Computed values

Q: What does r2SCAN+rVV10, averaged at 300 K give for K2ZnO2 (potassium zinc oxide) (#72)?
A: The mean hole mass is 5.26 mₑ.

Task: estimate the r2SCAN result for Ca5La4Pd6 (R3).
Answer: density 5.70 g/cm³, energy above competing phases 23 meV/atom and states at Fermi level 0.66 per eV per atom

Task: estimate the r2SCAN result for RuAsTe (#14).
Answer: energy above competing phases -50 meV/atom

Task: estimate the r2SCAN+U result for Pb2NiMnO6 (lead nickel manganese oxide) (#146).
Answer: volume 11.9 Å³/atom

Q: What does r2SCAN give for SrAg2GeSe4 (I222)?
A: The volume is 25.8 Å³/atom.

Q: What does HSE06 give for BaTeCl6 (R-3)?
A: The calculated least direct gap is 3.66 eV.

Task: estimate the HSE06 result for Zn2InAsSe2 (P3m1).
Answer: calculated least direct gap 1.12 eV

Task: estimate the PBEsol result for SbBO3 (#14).
Answer: volume 14.3 Å³/atom

Task: estimate the r2SCAN result for Zn2SeS (P-4m2).
Answer: energy of formation -0.91 eV/atom

Q: What does HSE06 give for zircon-type ScPO4 (#141)?
A: The calculated least direct gap is 6.99 eV.

Task: estimate the TASK result for WSI (#216).
Answer: calculated excess of the least direct gap over the band gap in TASK 0.09 eV

Q: What does r2SCAN give for Ca2TiSiO6 (#14)?
A: The electronic permittivity is 4.61, the lowest optical vibration at Γ is 107 cm⁻¹, the highest vibration at Γ, with the longitudinal shift is 867 cm⁻¹ and the mean frequency of the polar vibrations is 245 cm⁻¹.

Task: estimate the HSE06 result for CaCdO2 (calcium cadmium oxide) (#141).
Answer: net moment 0.00 μB/atom

Task: estimate the r2SCAN result for Ba2BiRhO6 (barium bismuth rhodium oxide) (#225).
Answer: density 7.52 g/cm³, cohesive energy 4.75 eV/atom and states at Fermi level 0.551 per eV per atom

Task: estimate the HSE06 with spin-orbit coupling result for In3SeCl7 (#156).
Answer: share of the conduction edge's spins on one axis in HSE06 50 %, spin splitting at the conduction edge in HSE06 1 meV, band gap with spin-orbit coupling in HSE06 3.71 eV, spin splitting at the valence edge in HSE06 39 meV, Rashba coefficient of the conduction edge in HSE06 0.10 eV Å and overall share of the conduction edge's spins on one axis in HSE06 50 %

Task: estimate the r2SCAN+rVV10 result for LuScH2Cl2 (#160).
Answer: width of the hyperbolic range of photon energy 0.00 eV, chroma C* 2, lightness L* 63, redness a* 2, yellowness b* -1 and share of sunlight that a flat surface absorbs 70 %

Q: What does rev-vdW-DF2 give for GeOF2 (Cc)?
A: The density is 4.40 g/cm³ and the energy above competing phases is 86 meV/atom.

Task: estimate the linear response in PBEsol result for Zr2Ti2Cu3 (P6/mmm).
Answer: electron-phonon coupling λ 0.84

Task: estimate the r2SCAN result for half-Heusler ErAuSn (F-43m).
Answer: energy of formation -0.96 eV/atom

Q: What does r2SCAN+rVV10 give for BaCu2Sb2 (barium copper antimonide) (#139)?
A: The width of the hyperbolic range of photon energy is 0.00 eV, the chroma C* is 6, the lightness L* is 76, the redness a* is -1, the yellowness b* is 6 and the least plasma energy over polarisations is 2.82 eV.

Q: What does r2SCAN+rVV10 give for BiI3 (R-3c)?
A: The calculated band gap is 1.61 eV.
In experiments on BiI3 (trigonal layered, R-3), the band gap is 1.73 eV (bulk).

Q: What does HSE06 give for RaCa2F6 (radium calcium fluoride) (#71)?
A: The calculated band gap is 8.22 eV.

Q: What does linear response in PBEsol give for Ag3GeTe4 (I-42m)?
A: The electron-phonon coupling λ is 0.35.

Q: What does r2SCAN, of the electrons alone, at long wavelengths give for Pb(SCN)Cl (#2)?
A: The refractive index is 2.132 and the birefringence is 0.524.